Computed values

Calculations on the reaction CH3CH2I* → C2H5* + I* on Mo(110) precovered with 8.9 Cl per nm² (1.12 nm² cell) with harmonic transition-state theory on rev-vdW-DF2 (remark: this method missed its lab check on clean surfaces' barriers; the barrier may be too high, as the path starts above the reactants' lowest state; the saddle is mainly another motion than the bond's breaking) yield a log₁₀ of the forward rate constant kf (s⁻¹) at 200 °C of -3.1, a log₁₀ of the forward rate constant kf (s⁻¹) at 300 °C of -0.4, a log₁₀ of the forward rate constant kf (s⁻¹) at 400 °C of 1.4 and a log10 of the reactive sticking probability at 300 °C, assuming no blocking by the layer of -14.2.

With harmonic transition-state theory on RPBE//rev-vdW-DF2, we obtain for the reaction Ru(CH2CHCHCH2)(PhEt)* → Ru(CH2CHCCH2)(PhEt)* + H* on Ru(10-15) precovered with 11.8 H per nm² (1.69 nm² cell, PhEt: ethylbenzene) (remark: an adsorbate's ring lies on the surface, and has nearly left its metal; may be too fast, as any rise to the separated fragments isn't counted) a log₁₀ of the forward rate constant kf (s⁻¹) at 200 °C of 5.5, a log₁₀ of the forward rate constant kf (s⁻¹) at 300 °C of 6.9 and a log₁₀ of the forward rate constant kf (s⁻¹) at 400 °C of 7.8.

Calculations on the reaction Rh(cod)(Cp)* → Rh(cod)* + (Cp)* on Rh(211) precovered with 7.9 O per nm² (1.78 nm² cell, cod: 1,5-cyclooctadiene) with harmonic transition-state theory on optB88-vdW//rev-vdW-DF2 (remark: the same calculation in rev-vdW-DF2 missed its lab check on clean surfaces' barriers; the surface itself rearranges; the layer rearranges into a higher form than its reference, and a lower one may exist; an adsorbate's ring lies on the surface, and has nearly left its metal; may be too fast, as any rise to the separated fragments isn't counted) yield a log₁₀ of the forward rate constant kf (s⁻¹) at 200 °C of 13.0, a log₁₀ of the forward rate constant kf (s⁻¹) at 300 °C of 13.1 and a log₁₀ of the forward rate constant kf (s⁻¹) at 400 °C of 13.1.

Calculations on Al(acac)(CH3)2* → Al(acac)(CH3)* + CH3* on Pt(111) (acac: acetylacetonate) with harmonic transition-state theory on rev-vdW-DF2 (remark: this method missed its lab check on barriers; a bond is so stretched that an adsorbate may be little more than its pieces) yield a log₁₀ of the forward rate constant kf (s⁻¹) at 200 °C of 10.7, a log₁₀ of the forward rate constant kf (s⁻¹) at 300 °C of 11.2 and a log₁₀ of the forward rate constant kf (s⁻¹) at 400 °C of 11.6.